Simulation summary

Compound & Symmetry & System & Method & Electron affinity [eV] \\
\hline
orthorhombic CK & Immm, #71 & (100) surface, 11.7 Å slab & PBE+D3 & 0.85 \\
Ge2SSe & P21/m & sheet, 3 layers & LAK & 3.44 \\